Computed values

cubic AlP (aluminium phosphide) [No. 216], (110) antiphase domain boundary with a lateral shift, after in-plane rigid-body translation from the ideal configuration by r2SCAN meta-GGA (remark: not checked against measurements) => fault energy per unit area 688 mJ/m²
ZnO (zinc(II) oxide), S(O)-V(Zn) associate, charge 0, atom: Zn with 3 O at 1.97 to 1.98 Å and 1 S at 2.36 Å, 2.0 Å from the defect by r2SCAN ΔSCF (remark: such values missed their lab check, which had only other elements) => ΔEB(Zn 2p) relative to the perfect crystal 0.28 eV, Zn 2p initial-state CLS vs. defect-free bulk 0.66 eV, final-state term of the Zn 2p CLS (referenced to the defect-free bulk) -0.38 eV
I in place of one Si atom 0.4 Å below the Sc-terminated ScSi(010) surface, axes c < a < b, I relaxes off the site by BEEF-vdW on rescaled rev-vdW-DF2 geometries (remark: the same calculation in rev-vdW-DF2 missed its lab check on pure metals; run without spin, though it may be magnetic) => I_Si defect formation energy with chemical potentials fixed by gas-phase HI minus ½ H2 for I and the elemental solid for Si -1.47 eV, solute segregation energy (zero at the corresponding site 5.4 Å deep, negative where this site is more stable) -3.84 eV
octafluorocyclobutane adsorbed on amorphous HfO2 with 6.7 OH per nm², coverage 0.84 per nm², intact by rev-vdW-DF2//r2SCAN+rVV10 (remark: not checked against measurements; one small patch, and a learned potential made the glass) => ΔE_ads (negative means binding) -0.44 eV
4H-silicon carbide [No. 186], B(C)-C(i) associate, 4H polytype, charge 0, spin 1/2, on the quasi-cubic site of C, about Cs symmetry, nucleus: Si with 3 C at 1.86 to 1.87 Å and 1 B at 1.87 Å, 2.88 Å from the atom with the most spin by DD-PBE0 on HSE06 geometries (remark: this charge is never the stable one) => local spin population from Voronoi analysis 0.063 electrons
diamond cubic Si [Fd-3m], Zn on Si's site, neutral, 2 unpaired electrons, 1e20 defects/cm³, 300 K, relaxation-time approximation by r2SCAN + T-matrix and Boltzmann transport (remark: this method missed its lab check; leaves out scattering by the defect's spin or reorientation; rough, as its electronic state depends on the k-points; sensitive to a small gap between the defect's levels) => frequency below which phonons contribute 50% of κL 1.5 THz, mean free path below which phonons carry 50% of the heat 1700 nm
gas-phase reaction Ni(vtms)(CO)3 → Ni(vtms)(CO)2 + CO, vtms: vinyltrimethylsilane by a collision-limit estimate on ωB97M-V//PBE0-D3(BJ) (remark: not checked against measurements) => log₁₀ of the upper-bound high-pressure-limit rate coefficient in s⁻¹ at 200 °C 12.0, log₁₀ of the upper-bound high-pressure-limit rate coefficient in s⁻¹ at 300 °C 13.0
clean (0001) surface of cobalt, C atom (in CH3Ga; bonded to 3 H and Ga) of reacted GaMe3 (split into CH3Ga (on Co) and 2 × CH3 (on Co)), θ = 1.19 nm⁻² by r2SCAN+rVV10 (remark: other products may be lower) => r(C-H) 1.09 Å, r(C-Ga) 1.95 Å, vertical distance above the highest heavy atom of the adsorbate-free surface 3.9 Å
rutile stannic oxide [No. 136], C(O), charge -1, spin 1/2, about C2v symmetry, nucleus: Sn with 6 O at 1.99 to 2.08 Å, 4.72 Å from the atom with the most spin by HSE06 hybrid DFT => local spin population from Voronoi analysis -0.001 electrons, Ns↑ − Ns↓ in the atom's PAW sphere -0.001 electrons
low-density a-InGaZnO4 model with ρ = 5.53 g·cm⁻³, O atom (of a hydroxyl; neighbours Ga at 1.92 Å (which has 4 O), Ga at 1.92 Å (4 O); H at 0.983 Å; 0.98 Å from the defect) at interstitial H (charge -1; as a hydroxyl; nearest metals Ga at 2.3 Å, Ga at 2.4 Å, Ga at 3.0 Å, Ga at 3.0 Å and Ga at 3.1 Å) by HSE06 ΔSCF on r2SCAN geometries (remark: a learned potential made the glass; metals trap two of the electrons, and in HSE06 such forms are almost never as stable as charge +1; includes a lasting rearrangement of the glass; without the cell's charged background, about 0.2 eV higher per unit of positive charge) => O 1s core-level binding energy shift relative to the O average in the defect-free film 1.95 eV
OH-terminated amorphous SiO2 (4.1 OH nm⁻²), reaction O-H* + WF6 → O-WF5* + HF at a full inhibitor layer of acetic acid (bound by AcOH + OH* → C2H3O2* + H2O; 3.4 per nm²), less one molecule per cell,, 1.45 nm² periodic slab, gas held at 10 Pa by transition-state theory on ωB97M-V//r2SCAN+rVV10 (remark: not checked against measurements; one patch of a glass that a learned potential made; the slab has a lower form; with estimated vibrations) => log10 of the net turnover frequency in s⁻¹ at 250 °C, neglecting competing reactions -4.8, log10 of the net turnover frequency in s⁻¹ at 400 °C, neglecting competing reactions -3.7, log10 of the net turnover frequency in s⁻¹ at 550 °C, neglecting competing reactions -3.0
one Mo atom adsorbed on two Au monolayers grown pseudomorphically on Ru(0001) by transition-state theory on RPBE (remark: not checked against measurements; the added element's arrangement is assumed; the prefactor is assumed, and may be tenfold off) => single-path hopping rate in the most favorable direction at 25 °C 0.92 s⁻¹, single-path hopping rate in the most favorable direction at 100 °C 440 s⁻¹, single-path hopping rate in the most favorable direction at 250 °C 530000 s⁻¹, single-path hopping rate in the most favorable direction at 400 °C 2.9e+07 s⁻¹
fluorinated silicate glass (SiOF) containing 7 at.% F (Si36F8O68 cell), reaction Si-O + H2O → Si-OH + H-O of one molecule with one Si-O bond, at the saddle point for breaking a typical 1.62 Å bond between the Si under attack (4 O neighbors) and the leaving O (2 Si neighbors, bond angle 135°) by r2SCAN+rVV10 (remark: the glass is a bond-switching model) => ν_imag (rest of the glass frozen) 795 1/cm, interatomic distance from the attacked Si center to the leaving-group O 1.93 Å, distance from the molecule-derived O to the attacked Si site 1.77 Å, separation of the migrating hydrogen from the molecule-derived oxygen 1.17 Å, leaving O–transferred H separation 1.25 Å
gas-phase dissociative electron attachment e⁻ + ZnCl(dmae) → Zn(dmae) + Cl⁻, dmae: 2-dimethylaminoethoxo by PBE0-D3(BJ)//ωB97X-D3(BJ) (remark: not checked against measurements) => thermodynamic energy threshold E_thr at 0 K 1.13 eV
amorphous In-Ga-Zn oxide (In:Ga:Zn = 1:1:2), O atom (bonded to 3 In and 1 Zn; 3.00 Å from the defect) at an O vacancy (charge 0; the missing O was bonded to 3 In and 1 Zn; nearest metals In at 1.8 Å, Zn at 1.8 Å, In at 2.2 Å, In at 2.9 Å and Zn at 3.7 Å) by r2SCAN meta-GGA (remark: not checked against measurements; a learned potential made the glass; with the core hole its sign may differ) => initial-state contribution to the O 1s binding energy shift from the average over O atoms in the defect-free film 0.50 eV, initial-state ΔBE(O 1s) vs. the same atom without the defect 0.17 eV
InGaZnO4 (space group R3m) doped with 3.1×10²¹ cm⁻³ Hf on 25% of the In sites, layered Ga/Zn ordering, periodically repeated neutral impurities, r2SCAN lattice of the pure host crystal, spin-orbit coupling not included by TASK on r2SCAN geometries (remark: not checked against measurements) => EF − E_CBM of the pure host at equal electron concentration with a homogeneous compensating background charge 1.933 eV
HfZrO4 [Pc], La on Hf's site, polar orthorhombic phase, Hf and Zr in alternate (001) planes, charge +1, spin 1, about C1 symmetry, nucleus: Hf with 7 O at 2.02 to 2.25 Å, 7.2 Å from the atom with the most spin by HSE06 hybrid DFT (remark: a lower, rearranged state exists; the defect's images may have set the spin's place; the isotropic part lacks core polarization) => ¹⁷⁷Hf principal hyperfine coupling constant (smallest in magnitude) -11.7 MHz, intermediate-magnitude principal value of the ¹⁷⁷Hf hyperfine tensor -12.6 MHz, ¹⁷⁷Hf A-tensor eigenvalue of largest magnitude -13.5 MHz
bixbyite In2O3 [Ia-3], Ga migration by the interstitial mechanism, path: the lowest for long-range travel, charge +3 by r2SCAN meta-GGA (remark: a rival form or path lies close; it may have changed its form; not checked against measurements) => activation energy for migration in the most favorable orientation, (001) biaxial strain of -2% 0.771 eV, activation energy for migration in the most favorable orientation, (001) biaxial strain of +2% 0.872 eV
clean amorphous Al2O3 surface, reaction Al(HCOO)* + HCOOH(g) → Al(HCOO)2* + H* (on O) at a top Al atom (originally bonded to 3 O), A = 1.11 nm² per surface cell by r2SCAN+rVV10 (remark: not checked against measurements; one patch of a glass that a learned potential made) => reaction energy of the ligand's uptake -2.73 eV
an O vacancy near the interface of amorphous HfO2 on amorphous In3GaZn2O8, 5.0 Å into the amorphous In3GaZn2O8 from interface 1, at a site bonded to 3 Ga + 1 Zn by HSE06 hybrid DFT (remark: one site in one model) => net magnetic moment (spin only) in charge state 0 0.00 μ_B, shortest Ga-Ga distance across the vacancy in charge state 0 2.78 Å
reaction CCHCHCHCHC* → CHCHCHC* + CHC* on Ru/Si-terminated CsCl-type RuSi(110) by r2SCAN+rVV10//rev-vdW-DF2 (remark: not checked against measurements) => energy of reaction with all species adsorbed separately 0.71 eV
reaction Mo((CH3)3CN)2(CH3NCH2)(N(CH3)2)* → Mo((CH3)3CN)2(N(CH3)2)* + CH3NCH2* on Mo(110) by r2SCAN+rVV10//rev-vdW-DF2 (remark: the same calculation in rev-vdW-DF2 missed its lab check; the barrier may be too low, as DFT didn't follow the whole path) => activation energy (Ea) relative to the adsorbed reactant state 0.47 eV
SiH3N(CH3)2* → N(CH3)2* + SiH3* on Si-terminated Mo3Si(110) by harmonic transition-state theory on rev-vdW-DF2 (remark: this method missed its lab check on barriers; the barrier may be too low, as DFT didn't follow the whole path) => base-10 logarithm of the forward reaction rate constant in s⁻¹ at 200 °C -1.8, base-10 logarithm of the forward reaction rate constant in s⁻¹ at 300 °C 1.0, base-10 logarithm of the forward reaction rate constant in s⁻¹ at 400 °C 2.9, log10 of the reverse rate coefficient in s⁻¹ per surface site at 300 °C, for unit coverages of the reacting species 3.7, common logarithm of the reaction probability per molecule striking the surface from the gas at 300 °C 0.0
bare AlN(10-10) surface, Cl atom (bonded to Zr, and to Al of the surface; one of 4 alike) of intact adsorbed ZrCl4, θ = 1.08 nm⁻² by PBEsol ΔSCF on r2SCAN+rVV10 geometries (remark: not checked against measurements) => Cl 2p3/2 XPS chemical shift referenced to the Cl atom bonded to Zr in the free ZrCl4 molecule -1.61 eV
bare TiN(100) surface, ordered monolayer of the thiol C4H10S (R-SH → RS* + ½ H2, R = butyl), coverage 3.74 molecules nm⁻², 1 per surface cell by r2SCAN+rVV10 on rev-vdW-DF2 geometries (remark: this kind of calculation missed its lab check; such changes were mostly too negative) => coating-induced work function change 1.05 eV
pyrite-type rhodium diselenide [No. 205], at the r2SCAN equilibrium geometry by r2SCAN + Boltzmann transport with a constant mean free path (remark: not checked against measurements) => transverse orbital magnetoresistance Δρ/ρ at Bλ = 100 T nm (averaged over three axes) 2.0 %, transverse orbital magnetoresistance Δρ/ρ at Bλ = 1000 T nm (averaged over three axes) 35 %, orbital Δρ/ρ (B ∥ I, three-axis average, Bℓ = 100 T nm) 1.0 %, orbital Δρ/ρ (B ∥ I, three-axis average, Bℓ = 1000 T nm) 20 %
gaseous c-C4F8, name: octafluorocyclobutane by B2GP-PLYP-D3(BJ)//ωB97X-D3(BJ) (remark: not checked against measurements) => anion VDE 1.89 eV
anatase TiO2 co-doped with 1 Ca substituting for Ti and 2 interstitial H per 8 formula units, most stable ordering identified (P1), optimized at zero stress, undistorted anatase axes labeled so that a ≤ b, single-domain state at 0 K and fixed strain by DFT-LDA (remark: the same calculation in r2SCAN+rVV10 missed its lab check) => ⟨εs⟩ 29.9, static k-value in the a direction 33.5, static εr along b 34.6, c-axis static κ 21.7
amorphous In-Ga-Zn oxide (In:Ga:Zn = 4:2:3), Zn atom (bonded to 4 O at 1.93 to 2.11 Å), defect-free, quenched sample 6 by r2SCAN meta-GGA (remark: such values missed their lab check; a learned potential made the glass) => C_Q(⁶⁷Zn) 24.3 MHz, asymmetry parameter η of the electric field gradient tensor 0.87
(0001)-oriented wurtzite-type AlN between B-terminated ZrB2(0001) electrodes at zero bias, thickness = 8 cation planes, misfit strain applied to the AlB2-type ZrB2 electrodes, abrupt interfaces and a single domain assumed by RPBE on r2SCAN+rVV10 geometries (remark: the same calculation in r2SCAN+rVV10 missed its lab check; includes any change in the interface's bonding) => change in the interfacial barrier EC − EF on ferroelectric switching (P away from minus toward the electrode) -1.34 eV
CHCHCHCHCH + O → CHCHCHCHC + OH reaction with all species adsorbed on Rh(111) by r2SCAN+rVV10//rev-vdW-DF2 (remark: the same calculation in rev-vdW-DF2 missed its lab check; the slab's lower magnetic state isn't used) => energy barrier measured from the isolated adsorbed reactants 1.36 eV
SiF4 adsorbed on W(110), with half a layer of O in threefold hollows (2×1), coverage 0.88 per nm², intact by vdW-DF2 (remark: not checked against measurements) => ΔE_ads (negative means binding) -0.30 eV